## Ru(0001) surface with a 1/4 ML p(2×2) oxygen adlayer in hcp hollow sites, surface Ru atom (bonded to 9 Ru, and to As of the adsorbate; 1.2 Å below the adsorbate-free surface's top heavy atom) beside intact adsorbed AsH3, surface concentration Γ = 0.99 nm⁻²
r2SCAN on r2SCAN+rVV10 geometries results
remark: at best metastable, as a reacted form is lower
ground-state q_Bader(Ru): -0.06 e
QTAIM charge of Ru in the presence of the core hole, including the hole's charge: -0.35 e

## wurtzite Al0.75Sc0.25N with 2.08% of the anions replaced by P, unstressed single-domain crystal, disorder represented by a single Al36Sc12PN47 quasirandom cell
DFT-LDA results
remark: not checked against measurements
stiffness tensor element c11: 321 GPa
stiffness tensor element c12: 155 GPa
stiffness tensor element c13: 131 GPa
stiffness tensor element c33: 232 GPa
stiffness tensor element c44: 100 GPa

## H interstitial in amorphous In-Ga-Zn-O (In:Ga:Zn = 3:1:2), hydroxyl form, q = +1, O bound to Ga/In at 1.88/2.24 Å, next-closest O to H 1.51 Å away
r²SCAN results
remark: a learned potential made the glass; this method's wavenumbers just missed their lab check
harmonic ν(O-H): 2542 1/cm
O–H bond length: 1.025 Å
Bader charge of the hydrogen atom: 0.62 e

## H/Si(111) (H-capped everywhere but the reacting site), band of the antisymmetric deformation of SiH3 bonded to Si (2 modes per cell) at the reacting site after the step SiH4(g) → SiH3* + H* (at two neighbouring top atoms (bare Si and bare Si)), lateral cell size 1.2 nm²
r2SCAN+rVV10 results
remark: the product may have lower forms
intensity-weighted mean harmonic frequency: 936 1/cm
harmonic wavenumber after deuteration (H → D): 671 1/cm

## NiAl (nickel monoaluminide) [Pm-3m], bound N–vacancy pair, with the vacancy on the Ni site,, N with 1 Ni and 4 Al neighbors, incl. Ni vacancy formation, μ_N from NH3 with H2 as product, μ_Ni from pure Ni
PBEsol on rescaled r2SCAN geometries results
remark: not checked against measurements
E_sol (no ZPE): 2.72 eV
solution energy with zero-point vibrational energy (ZPVE) evaluated at the r2SCAN level: 2.30 eV

## gaseous GeMe3(NHtBu), name: (tert-butylamino)trimethylgermane
binary-encounter-Bethe (BEB) theory on Hartree-Fock orbitals with an ωB97M-V threshold results
remark: not checked against measurements
Maxwellian electron-impact ionization rate coefficient at T_e = 2 eV: 6e-16 m³/s
Maxwellian electron-impact ionization rate coefficient at T_e = 3 eV: 4.6e-15 m³/s
Maxwellian electron-impact ionization rate coefficient at T_e = 5 eV: 3e-14 m³/s
Maxwellian electron-impact ionization rate coefficient at T_e = 10 eV: 1.7e-13 m³/s

## a-HfO2 with a surface OH coverage of 6.7 per nm², reaction O-H* + HfCp2Cl2 → O-Hf(C5H5)Cl2* + CpH (HfCp2Cl2 = dichlorobis(cyclopentadienyl)hafnium) at a full inhibitor layer of (dimethylamino)trimethylsilane (bound by SiMe3(NMe2) + H* → SiC3H9* + C2H7N; 2.5 per nm²), cell footprint 1.19 nm², gas pressure set to 10 Pa
transition-state theory on ωB97M-V//r2SCAN+rVV10 results
remark: not checked against measurements; from a constrained structure, not a true saddle; one patch of a glass that a learned potential made; with estimated vibrations
log10 of the surface reaction rate constant relative to the adsorbed state, k in s⁻¹, T = 250 °C: -15.6

## gas-phase dissociative electron attachment e⁻ + InH2(tBu) → InH(tBu) + H⁻
r2SCAN-D4//ωB97X-D3(BJ) results
remark: not checked against measurements
minimum energy thermochemically required for the reaction at 0 K: 2.12 eV

## Ni3Sb [Pmmn], in the setting with a < b
RPBE results
remark: not checked against measurements
total Fermi surface area, summed over both spins: 33.3 Å⁻²
average Fermi velocity: 3.86 ×10⁵ m/s
density of states at the Fermi level: 0.828 states/(eV atom)

## Cu2O(100) with 5.6 bridging OH/nm² (model of native copper oxide), reaction [C6H6N]* + HfCl4 → Cl* + [C6H6N]HfCl3 at a full inhibitor layer of aniline (bound by aniline + OH* → C6H6N* + H2O; 4.2 per nm²), less one molecule per cell,, lateral cell area: 1.43 nm²
optB88-vdW//r2SCAN+rVV10 results
remark: not checked against measurements; a surface atom is drawn up, over an unknown barrier; from a constrained structure, not a true saddle; the products lie above the transition state
transition-state energy relative to the separated reactants: -0.19 eV

## intermediate 2 of the aqueous GeCl3-OGeH3 + HF reaction (Ge-O bond breaking, cluster model of GeO2), 3 further explicit waters, etchant at 1 mol/L, associative path; at this point: adduct
ωB97M-V/SMD//B3LYP-D4 results
Ge-O WBO (bond to leaving group): 0.45
IAO net charge q(Ge) of the central atom: 1.32 e
leaving O atom charge (IAO): -0.76 e
Wiberg bond order (WBO) of the new germanium–fluorine bond: 0.50

## bare TiN(100), ordered monolayer of the carboxylic acid C9H18O2 (R-COOH → RCOO* + ½ H2, R = octyl), 3.2 molecules per nm², 2 per cell
rev-vdW-DF2 results
remark: not checked against measurements
energy change per molecule on reaction of the gas with the uncoated surface (negative if energy is released): -2.75 eV
grafting energy per unit area from the vapour onto the ungrafted surface (negative = favourable): -8.8 eV/nm²
bare-substrate work function: 3.19 eV

## interstitial H atom in the vicinity of the a-HfO2/a-In3GaZn2O8 interface, d = 3.0 Å from interface 1 into a-In3GaZn2O8, bonding: 1 O (q = +1), 2 O (q = -1)
HSE results
remark: one site in one model; shallow levels aren't counted
charge state stable throughout the band gap of amorphous In3GaZn2O8: 1 e

## gaseous PdMe, name: methylpalladium
PBE0-D3(BJ)//ωB97X-D3(BJ) results
remark: not checked against measurements
vertical IP: 8.09 eV
adiabatic ionisation energy: 7.99 eV
EA (vertical): 0.99 eV
AEA: 1.02 eV
VDE of the anion: 1.00 eV

## amorphous multicomponent oxide with In, Ga and Zn cations in a mole ratio of 2:3:1, In atom (bonded to 5 O and 1 H; to 5 O without the defect; 2.16 Å from the defect) at interstitial H (charge -1; as H on metal; nearest metals Ga at 1.6 Å, In at 2.2 Å, Ga at 3.0 Å, Zn at 3.0 Å and Ga at 3.3 Å)
r²SCAN results
remark: not checked against measurements; a learned potential made the glass; usually not the lowest form at this charge; includes a lasting rearrangement of the glass; without the cell's charged background, about 0.2 eV higher per unit of positive charge; with the core hole its sign may differ
initial-state In 1s core-level binding energy shift relative to the In average in the defect-free film: 0.09 eV
initial-state chemical shift of the In 1s XPS binding energy from the same atom's defect-free value: 0.12 eV

## single interstitial Cu atom in a-SrTiO3, charge state +1, averaged over cells
r²SCAN results
remark: not checked against measurements; a learned potential made the glass
activation barrier for moving 10 Å from the ground-state site: 1.44 eV